Calculated properties

gallium zinc oxide (amorphous, 2 Ga per 1 Zn), Ga atom (bonded to 5 O; 3.42 Å from the defect) at an O vacancy holding two H (charge 0; as two H on metals; the missing O was bonded to 2 Ga and 2 Zn; nearest metals Ga at 2.2 Å, Ga at 2.4 Å, Zn at 2.5 Å, Zn at 2.6 Å and Ga at 3.6 Å) by HSE06 on r²SCAN geometries (remark: such values missed their lab check; a learned potential made the glass) => ⁷¹Ga NMR quadrupolar coupling parameter C_Q -14.9 MHz
AuAl2 (space group Fm-3m), free-standing 0.35 nm thick (111) film, 3-atomic-layer slab, both surfaces Al-terminated, unrelaxed spacing of 0.87 Å to the subsurface Au layer, T = 300 K, transport along [10-1] by PBEsol on rescaled r²SCAN geometries (remark: not checked against measurements) => conductance per unit width in the ballistic limit 4.64 G₀/nm, ballistic conductance per unit cross-sectional area 1.04 ×10¹⁵ S/m², specific ballistic conductance (G/A) divided by its bulk value 1.45, bulk-normalized conductivity (CRTA, same τ as bulk) 1.33
hydroxylated α-Al2O3(0001), with 15.3 bridging OH per nm², surface O atom (bonded to H and Al, and to Al of the adsorbate; donating an H bond to O; 0.2 Å above the adsorbate-free surface's top heavy atom) beside the adsorbed product of the step O-AlMe2* + O → O-AlMe(CH2)* + OH (earlier: AlMe3 monomer binds at O-H and loses Me as CH4), coverage 0.73 per nm² by r²SCAN on r²SCAN+rVV10 geometries (remark: the product may have lower forms) => ground-state Bader charge of O -1.56 e, O Bader charge (core-hole state, incl. hole charge) -0.96 e
amorphous In-Ga-Zn oxide (In:Ga:Zn = 1:3:2), In atom (bonded to 5 O; 3.84 Å from the defect) at an O vacancy (charge +2; the missing O was bonded to 2 Ga; nearest metals Ga at 1.6 Å, Ga at 2.7 Å, Zn at 2.8 Å, Ga at 3.1 Å and In at 3.5 Å) by HSE06 on r²SCAN geometries (remark: such values missed their lab check, which had only other elements; a learned potential made the glass; includes a lasting rearrangement of the glass) => ¹¹⁵In quadrupolar coupling constant C_Q -211 MHz
amorphous mixed oxide of indium, gallium and zinc in the atomic proportions 3:1:1, O atom (bonded to 2 In and 1 Ga at 1.85 to 2.13 Å), defect-free, melt-quenched sample 5 by DFT-r2SCAN (remark: such values missed their lab check; a learned potential made the glass; the sign means little, as η is near 1) => nuclear quadrupole coupling constant C_Q of ¹⁷O -3.56 MHz, asymmetry parameter η of the electric field gradient tensor 0.99
Re/o-HfO2/Re stack in short circuit ((001)-oriented Pca2_1 film, (0001)-oriented metal), hcp rhenium constrained to the film's in-plane cell, film 8 cationic layers thick, one domain, sharp interfaces, polarization defined against the cubic fluorite parent by TASK on r²SCAN+rVV10 geometries (remark: the same calculation in r2SCAN+rVV10 missed its lab check; the electrode is strained by up to 5.3%; includes any change in the interface's bonding) => change in electron barrier height on polarisation reversal (pointing away from the electrode minus towards it) -1.44 eV
NiAl (space group Pm-3m), randomly placed P atoms on Al sites, 11.8 per 100 lattice sites, or 24% of the Al sites by DFT-PBEsol (remark: many defects may have changed form on relaxing; not fully relaxed) => typical nearest-neighbor distance d(P–P) 3.34 Å, typical nearest-neighbor distance from P to Al 2.67 Å, typical nearest-neighbor distance from P to Ni 2.23 Å, typical nearest-neighbor distance d(Al–Al) 2.75 Å, typical nearest-neighbor distance from Al to Ni 2.42 Å, typical nearest-neighbor distance d(Ni–Ni) 2.63 Å
heavily doped CdTe (F-43m) with 1.56% substitution of Cd by Li ([Li] = 2.3×10²⁰ cm⁻³), neutral dopants in a periodic supercell, lattice constants fixed at the undoped r2SCAN+rVV10 values, without SOC by LAK on r²SCAN geometries (remark: the same calculation in HSE06 missed its lab check) => calculated energy gap change due to doping, between the band edges of host character 0.022 eV
Nb4N3 (space group I4/mmm), vanadium substitutional on Nb, lowest-energy inequivalent site by RPBE on r²SCAN geometries => magnetic moment on the V atom 0.56 μB
reconstructed hydroxylated tetragonal SrTiO3(001) with SrO termination, μ2-OH bridging two Sr plus lattice OH, after adsorption of 3.3 HCl/nm², 1.21 nm² surface cell by r²SCAN+rVV10 (remark: a rebuilt layer, which a real surface needn't reach; from a provisional projection) => ICOHP(Cl-Sr), mean for added Cl bonded to 1 Sr -1.09 eV, mean Cl-Sr bond order (ICOBI) for added Cl bonded to 1 Sr 0.15
freestanding (101)-oriented tetragonal ZrO2 (P42/nmc) thin film with a thickness of 6 cation layers, planes indexed in a 3.6 Å × 3.6 Å × 5.2 Å cell, no surface passivation, 1 substitutional Ba (Zr site, 2nd cation layer) and 1 vacant O site per 45 Å² cell by r²SCAN+rVV10 (remark: not checked against measurements; the k-mesh can miss a band edge) => ionization energy (IE) on the side nearer the dopant atoms 6.59 eV, ionisation energy of the far face 7.16 eV, electron affinity of the surface near the dopants 2.51 eV, χ (surface far from the dopants) 3.07 eV, calculated energy gap (counting any surface states) 4.08 eV
amorphous Ga-Zn oxide (Ga:Zn = 1:5), Zn atom (bonded to 4 O; 3.89 Å from the defect) at an O vacancy holding two H (charge 0; as two H on metals; the missing O was bonded to 2 Ga and 1 Zn; nearest metals Ga at 1.8 Å, Zn at 2.0 Å, Ga at 2.8 Å, Zn at 3.2 Å and Zn at 3.3 Å) by LAK on r²SCAN geometries (remark: such values missed their lab check; a learned potential made the glass; includes a lasting rearrangement of the glass) => ⁶⁷Zn NQCC (C_Q) 24.0 MHz
monoclinic HfO2 (space group P21/c), F_O-Ba_Hf associate, charge -1, on the O site with 3 Hf at 2.04 to 2.14 Å, atom: Ba with 6 O at 2.36 to 2.60 Å and 1 F at 2.42 Å, part of the defect by PBEsol ΔSCF on r²SCAN geometries (remark: such values missed their lab check, which had only other elements) => Ba 3d XPS chemical shift vs. Ba on the Hf site (q = -2) 0.49 eV
the reaction H2* → 2 H* on Si-terminated NiSi2(111) precovered with 15.6 Si per nm², 1.15 nm² cell by RPBE//rev-vdW-DF2 => Ea from the adsorbed reactant 1.14 eV, reverse barrier height, Eb,rev, from products at infinite separation on the surface 1.26 eV, apparent activation energy relative to the gas-phase reactant 1.15 eV, TS energy shift, covered minus clean surface, gas-referenced 0.22 eV
Al(hfac)I2 adsorbed on Al/Cu-terminated θ-CuAl2(101), hfac: hexafluoroacetylacetonate by detailed balance with unit sticking on optB88-vdW//rev-vdW-DF2 (remark: the same calculation in rev-vdW-DF2 missed its lab check on binding energies; some starts fell apart, so it may be short-lived) => log10 of the thermal desorption rate constant k_des in s⁻¹ at 200 °C -2.8, log10 of the thermal desorption rate constant k_des in s⁻¹ at 300 °C 0.9, log10 of the thermal desorption rate constant k_des in s⁻¹ at 400 °C 3.5
cubic Sc2O3 (space group Ia-3), interstitial N by DD-RSH-CAM (remark: the guest may have taken a host atom's site) => nearest-neighbour N–Sc distance, charge state -3 1.99 Å
indium zinc oxide (amorphous, 1 In per 1 Zn), O atom (of a hydroxyl; neighbours In at 2.07 Å (which has 5 O), In at 2.30 Å (6 O), In at 2.47 Å (6 O); H at 1.010 Å; 1.01 Å from the defect) at interstitial H (charge +1; as a hydroxyl; nearest metals In at 2.6 Å, Zn at 2.6 Å, In at 2.6 Å, In at 2.7 Å and In at 3.2 Å) by DFT-r2SCAN (remark: such values missed their lab check; a learned potential made the glass) => nuclear quadrupole coupling constant C_Q of ¹⁷O 4.21 MHz, asymmetry parameter η of the electric field gradient tensor 0.56
CH2OH on the (110) surface of molybdenum precovered with 2.9 (CH3)3CN species per nm², surface cell area 1.75 nm² by rev-vdW-DF2 (remark: this method missed its lab check on clean surfaces) => formation energy E_f with respect to gaseous CH4, H2O and H2 0.75 eV
indium zinc oxide (amorphous, 1 In per 2 Zn), O atom (bonded to 2 In and 2 Zn; 3.92 Å from the defect) at an O vacancy holding one H (charge +1; as H on metal; the missing O was bonded to 2 In and 2 Zn; nearest metals Zn at 1.9 Å, In at 2.0 Å, Zn at 2.3 Å, In at 2.4 Å and Zn at 3.3 Å) by LAK on r²SCAN geometries (remark: such values missed their lab check; a learned potential made the glass) => nuclear quadrupole coupling constant C_Q of ¹⁷O -1.31 MHz
the reaction CH2CNCCH2* → CH2CNCCH* + H* on Co/Si-terminated CoSi2(110) by rev-vdW-DF2 (remark: this method missed its lab check) => Ea from the adsorbed reactant 0.89 eV
adsorbed HCOOH splitting into adsorbed HCO and OH on Ir(211) predosed with 1.6 (EtCp) per nm², surface cell area 1.82 nm² by rev-vdW-DF2 => d(C–O) at the transition state for the bond being cleaved 2.31 Å, magnitude of the imaginary vibrational wavenumber at the saddle point, slab kept rigid 39 cm^-1, Q_ads^TS (Bader, net) -0.69 e, ZPE correction to the forward barrier -0.07 eV
CF adsorbate on Si(111) with a complete Si–H termination layer, coverage 0.87 per nm², reacted: CHF (with H from the surface, on Si) by r²SCAN+rVV10 => nonlocal dispersion component of E_ads -0.11 eV
InAlP2 (P-4m2) with Si on 12.5% of the Al sites (1.4×10²¹ cm⁻³), ordered alloy, periodic array of neutral dopants, at the undoped r2SCAN lattice, no spin-orbit coupling by DFT-r2SCAN (remark: not checked against measurements) => calculated undoped host band gap 1.919 eV
solid Hf(C9H19O4Si2)2(OSiMe3)2 (C9H19O4Si2 has SMILES C[Si](C)(C)OC(=O)C=C([O-])O[Si](C)(C)C), hypothetical molecular crystal isostructural with its zirconium counterpart, space group C2/c, 2 formula units per primitive cell by r²SCAN+rVV10//rev-vdW-DF2 (remark: the same calculation in rev-vdW-DF2 missed its lab check on differences between like compounds) => energy of sublimation in the static-lattice approximation 168.4 kJ/mol, enthalpy of sublimation at 298 K 163.9 kJ/mol